β-Si3N4 (0001) with surface densities of 6.0 nm⁻² for NH2 and 6.0 nm⁻² for NH, surface Si atom (bonded to 3 N, and to O of the adsorbate; 1.4 Å below the adsorbate-free surface's top heavy atom) beside reacted atomic O (turned into H2NO (with NH2 from the slab, on Si)), θ = 0.67 nm⁻² | PBEsol ΔSCF on r2SCAN+rVV10 geometries (remark: its lab check passed, but had no case like this; other products may be lower) | Si 2p3/2 XPS binding energy referred to the vacuum level of the surface before adsorption and calibrated to a single measured peak: 104.92 eV | Si 2p3/2 binding energy shift relative to the substrate peak: 0.37 eV
2×1-reconstructed Si(100) slab with both atoms of every dimer singly H-terminated, surface Si atom (bonded to 3 Si, and to F of the adsorbate; 1.3 Å below the adsorbate-free surface's top heavy atom) beside reacted ClF3 (split into Cl (on Si) and 3 × F (on Si)), θ = 0.85 nm⁻² | HSE06 ΔSCF on r2SCAN+rVV10 geometries (remark: other products may be lower) | Si 2p3/2 XPS binding energy referred to the vacuum level of the surface before adsorption and calibrated to a single measured peak: 105.04 eV | Si 2p3/2 binding energy shift relative to the substrate peak: 1.13 eV
amorphous SiO2 with 4.1 OH per nm², surface Si atom (bonded to 3 O, and to O of the adsorbate; 1.2 Å below the adsorbate-free surface's top heavy atom) beside reacted CO2 (inserted into a surface Si-O bond), coverage 0.69 per nm² | r2SCAN ΔSCF on r2SCAN+rVV10 geometries (remark: its lab check passed, but had no case like this; one small patch, and a learned potential made the glass; the surface is metastable, as it has a lower form; other products may be lower) | Si 2p3/2 XPS binding energy referred to the vacuum level of the surface before adsorption and calibrated to a single measured peak: 109.27 eV | Si 2p3/2 binding energy shift relative to the substrate peak: 0.41 eV | initial-state component of the Si 2p3/2 binding energy shift with respect to the substrate line: 0.18 eV | final-state component of the Si 2p3/2 CLS (referenced to the substrate line): 0.23 eV
clean CoSi2(111) with the surface stacking sequence Si/Co/Si, surface Si atom (bonded to 3 Co and 3 Si, and to C of the adsorbate; 0.1 Å below the adsorbate-free surface's top heavy atom; one of 2 alike) beside intact adsorbed hexafluorobutadiene, θ = 0.91 nm⁻² | r2SCAN ΔSCF on r2SCAN+rVV10 geometries (remark: its lab check passed, but had no case like this; at best metastable, as a reacted form is lower) | Si 2p3/2 binding energy (referenced to the Fermi level, calibrated to one measured line): 99.01 eV | Si 2p3/2 binding energy shift relative to the substrate peak: -0.38 eV | initial-state component of the Si 2p3/2 binding energy shift with respect to the substrate line: -0.37 eV | final-state component of the Si 2p3/2 CLS (referenced to the substrate line): -0.01 eV
pristine NiSi(010) in the Pnma setting with b as the smallest lattice parameter, surface Si atom (bonded to 4 Ni and Si, and to Se of the adsorbate; 0.1 Å above the adsorbate-free surface's top heavy atom) beside reacted H2Se (split into Se (on Ni and Si) and 2 × H (on Si)), θ = 0.89 nm⁻² | RPBE ΔSCF on r2SCAN+rVV10 geometries (remark: its lab check passed, but had no case like this; the thin slab distorts; the surface is metastable, as it has a lower form; other products may be lower) | Si 2p3/2 binding energy (referenced to the Fermi level, calibrated to one measured line): 99.64 eV | Si 2p3/2 binding energy shift relative to the substrate peak: -0.03 eV
gaseous silanol (SiH3(OH)), Si atom (bonded to 3 H and O), isolated-molecule calculation | RPBE ΔSCF on r2SCAN+rVV10 geometries | binding energy E_b of the silicon 2p3/2 level with respect to the vacuum level on a scale anchored to one measured peak: 107.59 eV | Si 2p3/2 chemical shift referenced to the silicon atom bonded to 4 H in the free SiH4 molecule: 0.48 eV
amorphous Al2O3 with 7.2 OH groups/nm², Si atom (bonded to 4 Cl, and to O of the surface) of intact adsorbed SiCl4, θ = 0.90 nm⁻² | PBEsol ΔSCF on r2SCAN+rVV10 geometries (remark: its lab check passed, but had no case like this; one small patch, and a learned potential made the glass; the surface is metastable, as it has a lower form; a bond of the surface opens) | Si 2p3/2 XPS binding energy referred to the vacuum level of the surface before adsorption and calibrated to a single measured peak: 108.37 eV
Ru(0001)-(2×2) with 0.25 ML of O in hcp sites, Si atom (in Cl4Si2; bonded to 2 Cl and Si, and to O of the surface) of reacted Si2Cl6 (split into Cl4Si2 (on O and Ru) and 2 × Cl (on Ru)), θ = 0.99 nm⁻² | r2SCAN ΔSCF on r2SCAN+rVV10 geometries (remark: its lab check passed, but had no case like this; other products may be lower) | Si 2p3/2 binding energy (referenced to the Fermi level, calibrated to one measured line): 101.40 eV
clean m-HfO2(-111), Si atom (in SiH3; bonded to 3 H, and to O of the surface) of reacted trisilylamine (split into SiH3 (on O) and H6NSi2 (on Hf)), θ = 0.76 nm⁻² | PBEsol ΔSCF on r2SCAN+rVV10 geometries (remark: its lab check passed, but had no case like this; other products may be lower) | Si 2p3/2 XPS binding energy referred to the vacuum level of the surface before adsorption and calibrated to a single measured peak: 106.55 eV
(100)-oriented Si0.5Ge0.5 in the 2×1 dimer reconstruction with one chemisorbed H at every dimer atom, surface Si atom (bonded to 2 Si and Ge, and to O of the adsorbate; 1.3 Å below the adsorbate-free surface's top heavy atom) beside reacted N2O (split into N2 (with no bond to the surface) and O (on Si)), θ = 0.82 nm⁻² | r2SCAN ΔSCF on r2SCAN+rVV10 geometries (remark: one random arrangement of the alloy; other products may be lower) | Si 2p3/2 XPS binding energy referred to the vacuum level of the surface before adsorption and calibrated to a single measured peak: 104.80 eV | Si 2p3/2 binding energy shift relative to the substrate peak: 0.84 eV | initial-state component of the Si 2p3/2 binding energy shift with respect to the substrate line: 0.46 eV | final-state component of the Si 2p3/2 CLS (referenced to the substrate line): 0.38 eV
bare a-InGaZnO4 surface, Si atom (bonded to 2 H and 2 I, and to O of the surface) of intact adsorbed SiH2I2, θ = 0.86 nm⁻² | PBEsol ΔSCF on r2SCAN+rVV10 geometries (remark: its lab check passed, but had no case like this; one small patch, and a learned potential made the glass; at best metastable, as a reacted form is lower) | Si 2p3/2 XPS binding energy referred to the vacuum level of the surface before adsorption and calibrated to a single measured peak: 107.92 eV
bare C54-TiSi2(001), Si atom (bonded to H and 3 Cl) of intact adsorbed SiHCl3, coverage 0.64 per nm² | PBEsol ΔSCF on r2SCAN+rVV10 geometries (remark: its lab check passed, but had no case like this; the thin slab distorts; the surface is metastable, as it has a lower form; at best metastable, as a reacted form is lower) | Si 2p3/2 binding energy (referenced to the Fermi level, calibrated to one measured line): 102.95 eV | Si 2p3/2 binding energy shift relative to the substrate peak: 3.80 eV